* Ti3Pd4Sb4 (Pm): DFT (r2SCAN) mean Bader basin volume (Ti) 11.7 Å³, mean Bader basin volume (Pd) 19.5 Å³, mean Bader basin volume (Sb) 25.2 Å³
* C₂H₆AlBr₃Te (Pbcm): r2SCAN+rVV10 hole mass (along b) 0.69 m_e, hole mass (along c) 6.1 m_e, hole mass (along a) 8.1 m_e
* Ba-Ir-Cu-Ga compound BaIrCuGa₂ (P4/mmm): DFT (r2SCAN) plasma frequency 2.80 eV, rms Fermi velocity 4.64 ×10⁵ m/s, resistivity times mean free path 34.8 ×10⁻¹⁶ Ω m², lowest plasma frequency 2.42 eV, highest plasma frequency 2.98 eV, resistivity times mean free path along best axis 33.4 ×10⁻¹⁶ Ω m²
* La-Au-Zn compound La₂Au₂Zn₃ (C2/m): DFT (r2SCAN) elastic constant (C11) 124 GPa, elastic constant (C12) 68.8 GPa, elastic constant (C13) 60.4 GPa, elastic constant (C22) 113 GPa, elastic constant (C23) 48.3 GPa, elastic constant (C33) 111 GPa
* RbBa₂P₅O₁₅ (Pc): DFT (r2SCAN) hole mass (at 5° from c) 31 m_e, hole mass (along b) 43 m_e
* YFeAl11 (C2/m): DFT (r2SCAN) states at the Fermi level 0.39 per eV per atom
* C16H12N2 (P21/c): r2SCAN+rVV10 energy above hull 139 meV/atom, cohesive energy 5.39 eV/atom, density 1.48 g/cm³
* TbMo₂SbO₉ (C2/c): hybrid DFT (HSE06) (remark: 4f levels left out) computed least direct gap 4.28 eV, computed band gap with spin-orbit coupling 4.22 eV, computed least direct gap with spin-orbit coupling 4.27 eV